Simulation summary

Task: estimate the r2SCAN on r2SCAN+rVV10 geometries result for a surface Mo atom (bonded to H and 10 Mo; level with the adsorbate-free surface's top heavy atom; one of 4 alike) beside the adsorbed product of the step SiH3* → SiH2* + H* (earlier: SiH4 dissociates at its bond to H) on bare Mo(110) (coverage 0.89 per nm²) (remark: the product may have lower forms).
Answer: ground-state Bader charge of Mo 0.08 e, final-state Bader charge of Mo, including the core-hole charge -0.36 e and initial-state Mo 3d5/2 CLS range over like atoms (max − min) 0.06 eV